Calculated properties

Ir on Si's site in 4H-SiC (P63mc) (4H polytype, charge -1, spin 1, on the hexagonal site of Si, about Cs symmetry, nucleus: Si with 4 C at 1.85 to 1.90 Å, 3.08 Å from the atom with the most spin, mean of 2 alike) was studied in DD-PBE0 on HSE06 geometries (remark: the ground state is unsure; the isotropic part lacks core polarization), where its Si-29 contact hyperfine constant equals -10.7 MHz and its A_dip(²⁹Si) (A∥ = A_iso + 2A_dip) equals -0.45 MHz.

Within RPBE, Co on Ni's site near Ni on Si's site in cubic NiSi₂ (nickel disilicide) (Fm3̄m) (remark: not checked against measurements; the real crystal may never be dilute in its defects; probably only metastable against splitting into two defects) is found to have a formation energy relative to that of Co on Si's site of -0.81 eV.

Within PBEsol on HSE06 geometries, the Al_Hf-In_Hf complex in baddeleyite-type hafnium(IV) oxide (q = -1, S = 1/2, approximately C1 symmetry) (remark: this charge is never the stable one) is found to have a total spin population on the Al atoms of 0.00 electrons, a total spin population on the Hf atoms of -0.01 electrons, a total spin population on the In atoms of 0.01 electrons and a total spin population on the O atoms of 1.01 electrons.

Within HSE06 on r2SCAN geometries, a Zn atom (bonded to 4 O; 3.43 Å from the defect) at an O vacancy (charge +2; the missing O was bonded to 1 In and 2 Ga; nearest metals Ga at 2.4 Å, In at 2.5 Å, Ga at 3.4 Å, In at 3.4 Å and Ga at 3.4 Å) in amorphous In-Ga-Zn oxide (In:Ga:Zn = 2:3:1) (remark: such values missed their lab check; a learned potential made the glass; includes a lasting rearrangement of the glass) is found to have an electric quadrupole interaction constant C_Q(⁶⁷Zn) of 15.8 MHz.

Within PBEsol on HSE06 geometries, Hg on Ga's site in zinc-blende GaP (F-43m) (charge 0, spin 1/2, about Cs symmetry, nucleus: P with 3 Ga at 2.33 to 2.34 Å and 1 Hg at 2.54 Å, with the most spin) (remark: probably depends on the cell's size; sensitive to the k-mesh) is found to have a Voronoi spin population of the atom of 0.115 electrons.

Within DFT (LDA), polar orthorhombic (Pca21) Hf₀.₅Zr₀.₅O₂ with Sr on 6.25% of the cation sites and compensating vacancies on 3.12% of the O sites (film orientation (001), 0% biaxial strain, single quasi-random Hf₁₅Zr₁₅Sr₂O₆₂ supercell, lowest unconstrained path located for switching 32 formula units) (remark: not checked against measurements) is found to have a polarisation switching barrier of 24.9 meV per formula unit.

The reaction Ge-Ge + HCl → Ge-Cl + H-Ge of one molecule with one Ge-Ge bond in non-crystalline GeSe (at one 2.52 Å bond picked as typical, with the attacked Ge bonded to 4 Ge, and the leaving Ge to 2 Se and 2 Ge at angles of 85°, 114° and 120° to the bond, before the molecule comes) was studied in r2SCAN+rVV10 (remark: a learned potential made the glass), where its net atomic charge on the attacked Ge (Bader) equals 0.08 e and its leaving Ge Bader charge equals 0.54 e.

wz-GaN:Ca,Ge with 4.17% Ca and 4.17% Ge as percentages of all cation sites (unstressed, disorder represented by a single Ga₄₄Ca₂Ge₂N₄₈ quasirandom cell) was studied in DFT (LDA) (remark: not checked against measurements), where its thickness-mode electromechanical coupling coefficient kt² equals 1.9 %.

Within optB86b-vdW, a parallel bilayer of GaSe-type AlTe in AbbA BccB stacking (stacking listed bottom to top, anions in uppercase) (remark: not checked against measurements) is found to have a Δφ (electrostatic potential in vacuum, above minus below) of -25.4 mV, an interlayer shear mode of rigid layers of 13.7 cm⁻¹, an interlayer breathing mode of rigid layers of 24.5 cm⁻¹ and an average electrostatic potential at the top-layer atoms relative to the bottom-layer atoms of -27.9 mV.

Within r2SCAN on r2SCAN+rVV10 geometries, a free-standing (001) film of 6 cation layers cut from polar orthorhombic (Pca21) ZrO2 (polar axis c, with 1 × (OH⁻ added on the positive face and H⁺ added on the negative face) per 27 Å² cell) (remark: not checked against measurements; rough, as the bare film leaves this phase) is found to have a reaction energy relative to the bare film per pair of charges added to the surfaces, with uptake of H₂O (negative if favorable) of -0.649 eV.

Within DFT-PBEsol, scandium grain-boundary diffusion along the CSL Σ5 (310)[001] symmetric tilt boundary in face-centred cubic rhodium (remark: the same calculation in r2SCAN missed its lab check) is found to have an energy of substitutional Sc above the most favourable Sc configuration there of 0.00 eV, an energy of the Sc–vacancy complex on Rh sites above the most stable Sc configuration there of 1.30 eV and a ΔE_int for Sc (interstitial or interstitialcy, relative to the most stable Sc state there) of 1.00 eV.

Within ωB97X-D3(BJ), the reactant complex of the gas-phase protolysis TaI5 + CH3CH2OH → Ta(CH3CH2O)I4 + HI (singlet) is found to have a ΔS with respect to the free reactants at 298 K and 1 bar of -158.5 J/(mol K) and a q_Hirshfeld (first reactant fragment) of -0.21 e.

Sulfur atoms randomly occupying nitrogen lattice sites in cubic TiN (titanium(III) nitride) (Fm3̄m) (6% of N sites, equivalent to 2.9 per 100 total lattice sites) was studied in DFT-PBEsol, where its d_min(S–S) equals 2.79 Å, its closest S···N contact equals 2.89 Å, its closest S···Ti contact equals 2.23 Å, its d_min(N–N) equals 2.87 Å, its closest N···Ti contact equals 1.94 Å and its d_min(Ti–Ti) equals 2.68 Å.

A surface Cu atom (bonded to 8 Cu, and to C of the adsorbate; 0.1 Å above the adsorbate-free surface's top heavy atom; one of 2 alike) beside intact adsorbed aniline on adsorbate-free Cu(100) (adsorption density 0.99 nm⁻²) was studied in r2SCAN+rVV10, where its shortest Cu–Cu bond length equals 2.51 Å, its maximum bond distance r_max(Cu–Cu) equals 2.57 Å and its bond length between surface Cu and adsorbate C equals 2.44 Å.

The As_Ga-B_Ga complex in zinc blende gallium monoarsenide (most stable geometry for each charge state) was studied in DFT-HSE06, where its donor level (0/+1) above Ev equals 0.74 eV, its linear pressure coefficient of ε(+1/0) − E_VBM equals 8 meV/GPa and its pressure dependence of the (+1/0) level depth below EC, d(EC − ET)/dP equals 109 meV/GPa.

The reaction OH(surface) + HF(g) → F(surface) + H2O(g) on rearranged form of hydroxylated tetragonal SrTiO3(001), SrO-ended, with OH that bridge two Sr and lattice OH, after replacing 5.0 OH per nm² by F (1.21 nm² cell) was studied in r2SCAN+rVV10 (remark: not checked against measurements), where its ΔEr averaged over coverage from 0 to this value equals -0.67 eV and its mean reaction energy between 3.3 nm⁻² and this coverage equals -0.46 eV.

Within RPBE, P diffusion along the Σ9 (221)[1-10] symmetric tilt grain boundary in fcc Ir (remark: the same calculation in r2SCAN missed its lab check) is found to have an energy of substitutional P above the most favourable P configuration there of 0.56 eV, an energy of the P–vacancy complex on Ir sites above the most stable P configuration there of 1.36 eV and a ΔE_int for P (interstitial or interstitialcy, relative to the most stable P state there) of 0.00 eV.

Within rev-vdW-DF2, the band of the antisymmetric N-C stretch of CH3 bonded to N (mixed with the rock of CH3 bonded to N; 2 modes per cell) at the reacting site after the step O-SiMe3* + Sn(NMe2)4 → O-Sn(NMe2)3* + SiMe3(NMe2) (earlier: SiMe3(NMe2) binds at O-H and loses NMe2 as HNMe2) on hydroxylated α-cristobalite SiO₂(101) (single silanols, 4.9 OH/nm²) (1.6 nm² surface cell) (remark: not checked against measurements; the product may have lower forms) is found to have an infrared intensity per cell for polarization perpendicular to the surface of 79 km/mol.

Within LAK on r2SCAN geometries, an O atom (bonded to 3 In and 1 Ga; 3.09 Å from the defect) at an O vacancy holding one H (charge +1; as H on metal; the missing O was bonded to 3 In and 1 Ga; nearest metals In at 2.1 Å, In at 2.1 Å, Ga at 2.4 Å, In at 2.6 Å and In at 3.6 Å) in a-In-Ga-O (cation ratio In:Ga = 3:1) (remark: such values missed their lab check; a learned potential made the glass) is found to have a C_Q (e²qQ/h) of ¹⁷O of 2.54 MHz.

Within CCSD(T)//ωB97X-D3(BJ), the gas-phase ligand exchange BBr3 + SiH(CH3)3 → BHBr2 + SiBr(CH3)3 (remark: not checked against measurements) is found to have an enthalpy of reaction at 298 K of -47.8 kJ/mol.

Within HSE06 on r2SCAN geometries, bulk AlAs (F-43m) in which Si substitutes for 6.25% of the As (N_Si = 1.4×10²¹ cm⁻³) (neutral dopants on a regular lattice, r2SCAN cell of the dopant-free crystal, SOC off) (remark: not checked against measurements) is found to have a hole Fermi energy Ev − EF of the undoped host at equal hole density in the rigid-band approximation of 0.238 eV and a rigid-band density of states at the Fermi level of the undoped host at the same hole concentration of 8.6e+21 per eV per cm³.

Within HSE06 on r2SCAN geometries, a recoiling Sb atom in Sb2Te3 (tetradymite structure, bonded to 6 Te, 140-atom cell at 0 K, at r2SCAN+rVV10's lattice, kicked along [-1 0.39 0.61 0.14], 19° from pointing at a bonded neighbour, on a line that passes 1.0 Å from the Te atom 2.8 Å ahead, one trajectory after a recoil of 20.6 eV) (remark: not checked against measurements) is found to have a total formation energy of the relaxed residual defects of 1.02 eV.

gaseous In(OAc) (name: (acetato)indium) was studied in binary-encounter-Bethe (BEB) theory on G0W0 levels//ωB97X-D3(BJ) (remark: not checked against measurements), where its σ_ion (total, electron impact, 70 eV) equals 12.3 Å², its σ_ion (total, electron impact, 100 eV) equals 12.3 Å², its σ_ion (total, electron impact, 200 eV) equals 10.4 Å², its σ_ion (total, electron impact, 500 eV) equals 6.44 Å² and its σ_ion (total, electron impact, 1000 eV) equals 4.01 Å².

A C atom (in C2H5Zn; bonded to 3 H and C) of the adsorbed product of the step N-H* + ZnEt2 → N-ZnEt* + C2H6 on AlN(10-10), with one NH2 on each top Al and one H on each top N (coverage 1.08 per nm²) was studied in HSE06 ΔSCF on r2SCAN+rVV10 geometries (remark: its lab check passed, but had no case like this; the product may have lower forms), where its C 1s core-level binding energy (CLBE, from the surface's pre-adsorption vacuum level, aligned to one measured peak) equals 289.18 eV.

the transition state of the gas-phase ligand exchange SiH2ClCH3 + BH3 → SiH3Cl + BH2CH3 (singlet path) was studied in ωB97X-D3(BJ), where its B-C distance (forming bond) equals 1.71 Å and its Mayer bond order of the forming B-C bond equals 0.78.

B on Si's site next to a vacancy of O in HfSiO4 (I41/amd) (charge 0, spin 1/2, about Cs symmetry, nucleus: Si with 4 O at 1.62 to 1.64 Å, 2.95 Å from the atom with the most spin) was studied in PBEsol on HSE06 geometries, where its Voronoi spin population of the atom equals 0.008 electrons.

A Zn atom (neighbours O at 1.86, 1.94, 2.05 and 2.12 Å; nearest metal Zn at 2.71 Å; 2.72 Å from the defect) at an O vacancy (charge +2; the missing O was bonded to 2 In, 1 Ga and 1 Zn; nearest metals In at 2.1 Å, Ga at 2.4 Å, In at 2.7 Å, Zn at 2.7 Å and In at 3.5 Å) in amorphous In-Ga-Zn oxide (In:Ga:Zn = 2:1:1) was studied in HSE06 on r2SCAN geometries (remark: such values missed their lab check; a learned potential made the glass), where its electric quadrupole interaction constant C_Q(⁶⁷Zn) equals -27.9 MHz and its electric-field-gradient (EFG) asymmetry η equals 0.83.

Within ωB97M-V//ωB97X-D3(BJ), the gas-phase ligand exchange RuOF4 + SiH2I2 → RuOF3I + SiH2FI is found to have an Eckart tunnelling correction κ for the highest-energy TS at 100 °C of 1, an Eckart tunnelling correction κ for the highest-energy TS at 200 °C of 1, an Eckart tunnelling correction κ for the highest-energy TS at 300 °C of 1 and an Eckart tunnelling correction κ for the highest-energy TS at 400 °C of 1.

Within DFT-r2SCAN, a Zn atom (bonded to 4 O; 3.11 Å from the defect) at interstitial H (charge +1; as a hydroxyl; nearest metals In at 2.6 Å, In at 2.7 Å, In at 2.7 Å, Ga at 2.8 Å and In at 3.0 Å) in amorphous In-Ga-Zn oxide (In:Ga:Zn = 3:2:1) (remark: such values missed their lab check; a learned potential made the glass) is found to have an electric quadrupole interaction constant C_Q(⁶⁷Zn) of 17.7 MHz and an electric-field-gradient (EFG) asymmetry η of 0.47.

Within r2SCAN+rVV10, an anatase cell of 16 TiO₂ units in which boron replaces 1 of the titanium atoms and fluorine replaces 1 of the oxygen atoms (relaxed to zero stress, lowest-energy configuration sampled) (remark: this method missed its lab check; the rutile cell can't hold a distortion that may lower it; these methods wrongly put other TiO2 phases below rutile) is found to have a ΔE_tot w.r.t. the rutile-type phase of 25.6 meV per formula unit.

Within r2SCAN on r2SCAN+rVV10 geometries, γ-InSe in space group R3m with Si on 2% of its In sites, N(Si) = 3.4×10²⁰ cm⁻³ (bulk layered host, neutral dopants in periodic supercell geometry at the site neighboring 3 Se and 1 In (bottom half of the layer in z), lattice held at undoped r2SCAN+rVV10 values, site sym. 3m, w/o SOC) (remark: not checked against measurements; another form is close in energy, and other methods may prefer it) is found to have a M_rms·V_cell for dopant scattering of electrons (q = 0.76 Å⁻¹, states 0.73 eV from Ec) of 71 eV Å³.

CH2 adsorbed on Ru(0001) precovered with 3.1 Me-amd per nm² (1.59 nm² cell, Me-amd: N,N'-dimethylacetamidinate) was studied in optB88-vdW//rev-vdW-DF2 (remark: the same calculation in rev-vdW-DF2 missed its lab check on clean surfaces; the clean surface's cell may differ in width), where its E_ads − E_ads(clean surface), positive if weaker equals 0.20 eV.